Calculated properties

At the r²SCAN level, an O atom (bonded to 1 In, 1 Ga and 1 Zn at 1.89 to 2.09 Å) in a-InGaZnO (In:Ga:Zn = 3:2:1) (quenched, defect-free, sample ID 5) (remark: such values missed their lab check; a learned potential made the glass) shows a C_Q(¹⁷O) of 5.42 MHz and an EFG tensor asymmetry of 0.48.
At the r2SCAN+rVV10 level, Al_1 on monolayer WSe₂ shows a closest Se separation at the diffusion saddle point (lowest-barrier hop) of 2.74 Å, an elevation above the unadsorbed surface's outermost atom at the activated state of the easiest hop of 2.19 Å, a Bader charge at the transition state for the most favourable hop of 0.62 e and an absolute Hirshfeld spin moment of the adatom at the saddle point of the easiest hop of 0.29 μB.
According to r2SCAN+rVV10, an m-Hf₀.₅Zr₀.₅O₂ (110) slab in vacuum (P21/c, 8 cation layers) (Hf/Zr in alternate layers, double-sided adsorption, 3 HF per side, cell area 38 Å²) (remark: not checked against measurements; sensitive to the arrangement of H) has a ⟨q_Bader⟩ of cations in cation layer 7 (numbered from the higher-E_vac side) of 2.68 e and a ⟨q_Bader⟩ of cations in cation layer 8 (numbered from the higher-E_vac side) of 2.71 e.
According to binary-encounter-Bethe (BEB) theory on G0W0 levels//ωB97X-D3(BJ), gaseous BMe2(iPr) (name: isopropyldimethylborane) (remark: not checked against measurements) has a rate coefficient for ionization by electron impact (Maxwell–Boltzmann distribution, k_BT_e = 2 eV) of 2.9e-16 m³/s, a rate coefficient for ionization by electron impact (Maxwell–Boltzmann distribution, k_BT_e = 3 eV) of 2.8e-15 m³/s, a rate coefficient for ionization by electron impact (Maxwell–Boltzmann distribution, k_BT_e = 5 eV) of 2.1e-14 m³/s and a rate coefficient for ionization by electron impact (Maxwell–Boltzmann distribution, k_BT_e = 10 eV) of 1.2e-13 m³/s.
At the RPBE//rev-vdW-DF2 level, Si₂H₆* → SiH₃SiH₂* + H* on Cl-precovered, Si-terminated CoSi₂(111) (9.9 Cl/nm²) (supercell area of 1.12 nm²) (remark: the layer has a lower arrangement that the search missed; the surface itself rearranges; the layer rearranges into a higher form than its reference, and a lower one may exist; may include a further rebuilding of the surface; a lower path may have been missed) shows an E_a,app (from the gas-phase reactant) of 2.87 eV.
At the LAK on r2SCAN geometries level, an In atom (bonded to 5 O; 2.67 Å from the defect) at interstitial H (charge +1; as a hydroxyl; nearest metals Ga at 2.2 Å, Zn at 2.4 Å, Zn at 2.4 Å, Zn at 2.5 Å and In at 2.7 Å) in InGaZnO₄ quenched into the amorphous state at 3 K ps⁻¹ (remark: such values missed their lab check, which had only other elements; a learned potential made the glass) shows a nuclear quadrupole interaction constant C_Q(¹¹⁵In) of -212 MHz.
According to DD-RSH-CAM, substitutional molybdenum on the magnesium site (MoMg) in cubic ordered Mg₀.₂₅Zn₀.₇₅Se (P4̄3m) (ordered alloy) has a highest stable defect charge state of 2 e and a lowest charge state that is stable of -1 e.
According to HSE06 on r2SCAN geometries, heavily oxygen-doped BP (F-43m, 1.3×10²¹ dopant atoms/cm³ on 3.12% of the phosphorus sites) (neutral dopant in a 3m configuration, repeated periodically, cell clamped at the dopant-free r2SCAN lattice, SO coupling ignored) (remark: not checked against measurements) has an energy shift of the lowest minority-spin split CBM level relative to the undoped host of -0.118 eV, a minority-spin CB edge spectral weight in the lowest split component of 51 %, a dopant-induced shift ΔE of the second-lowest sublevel of the minority-spin conduction-band edge of 0.193 eV, a spectral weight of the second-lowest minority-spin level derived from the conduction-band edge of 33 %, an energy shift with doping of the third-lowest level split from the conduction band edge (minority spin) of 0.549 eV and a SW of the third-lowest conduction-band-edge sublevel, minority spin of 13 %.
According to r2SCAN+rVV10, bare Au(100) following iodine adsorption, 5.9 × 10¹⁴ cm⁻² I added (1.34 nm² supercell) has a Q_Bader (mean, before modification) of surface Au that ends up bonded to 1 added I of -0.05 e, a mean Bader charge of surface Au bonded to 1 added I, after modification of 0.04 e, an average initial length of the Au–Au back bonds left unbroken by the modification, for surface Au atoms that bond to 1 added I of 2.891 Å and a mean bond distance from surface Au carrying 1 added I to its back-bonded Au neighbours, intact bonds, after modification of 2.900 Å.
According to r2SCAN+rVV10, the etch step (*N)SnF3 + HF(g) → *NH + SnF4(g) (HF breaking the last Sn-N back bond; once the site has reacted with 2 HF; Sn in place of the reacting Si atom; the site also has a dative bond to *NH; the site also has a dative bond to *NH2) on (0001) surface of β-Si₃N₄ terminated by NH₂ (6.0 nm⁻²) and NH (6.0 nm⁻²) (cell area 1.50 nm²) has a vibrational zero-point correction to ΔE‡ with respect to the pre-reaction adsorption complex of -0.03 eV and a change in zero-point energy upon adsorption, before reaction of 0.05 eV.
According to B2GP-PLYP-D3(BJ)//ωB97X-D3(BJ), the gas-phase dissociation Te(NH2)(NEt2) → Te(NEt2) + NH2 (remark: not checked against measurements) has a bond strength (BDE, 0 K) of 2.11 eV.
According to RPBE on r2SCAN geometries, Zn interstitial in a-Ru₈₀P₂₀ (inserted into the largest voids, then relaxed, average over sites) (remark: not checked against measurements; a learned potential made the glass) has a solution energy relative to bulk Zn of 0.55 eV.
According to r²SCAN, a Ga atom (bonded to 4 O at 1.81 to 1.85 Å) in a-InGaZnO (In:Ga:Zn = 1:4:1) (quenched, defect-free, sample ID 8) (remark: such values missed their lab check; a learned potential made the glass) has a ⁷¹Ga C_Q of 14.0 MHz and an EFG tensor asymmetry of 0.57.
At the HSE06-D3(BJ)//r2SCAN+rVV10 with a ωB97M-V cluster correction level, the etch step (*Si)2(*SiH)Si(NH2) + HF(g) + HF(g) → (*Si)(*SiH)SiF(NH2) + *SiH + HF(g) (HF breaking the Si-Si back bond, with a second HF as the proton's relay) on slab of Si(100)-(2×1) with one NH₂ and one H bonded to every dimer, NH₂ lining one side of the row and H the other (cell area 1.18 nm²) (remark: r2SCAN+rVV10 missed its lab check on barriers; a higher saddle may lie on the way; a lower path may exist; the relay never takes the proton) shows an activation energy from the adsorbed state of 2.26 eV, an energy of the transition state with respect to the infinitely separated reactants of 0.74 eV and an E_a,rev (from an intermediate) of 1.92 eV.
At the HSE06 level, Se on O's site in cubic SrTiO3 (Pm-3m) (with the pure elements as reservoirs) (remark: not checked against measurements) shows a formation energy (E_F = E_g/2) of 5.73 eV, a lowest-formation-energy charge state at midgap of 0.00 e, an energy of formation for net charge +4 with the electron chemical potential at the VBM of -0.69 eV, an energy of formation for net charge +2 with the electron chemical potential at the VBM of 2.41 eV and an energy of formation for net charge 0 with the electron chemical potential at the VBM of 5.73 eV.
At the LAK with a full core hole on r2SCAN geometries level, an O atom (neighbours Zn at 1.92 Å (which has 3 O), Zn at 1.96 Å (4 O), Zn at 2.03 Å (3 O), In at 2.35 Å (5 O); 2.66 Å from the defect) at an O vacancy (charge 0; the missing O was bonded to 1 Ga and 3 Zn; nearest metals Zn at 1.4 Å, Ga at 1.6 Å, Zn at 2.4 Å, Zn at 2.6 Å and Zn at 3.3 Å) in a-InGaZnO (In:Ga:Zn = 1:3:6) (remark: such values missed their lab check; a learned potential made the glass; includes a lasting rearrangement of the glass) shows a chemical shift of the O K absorption edge onset vs. the same atom with the defect absent of -0.27 eV and an O K-edge XAS centroid shift vs. the same atom in the defect-free structure of -0.07 eV.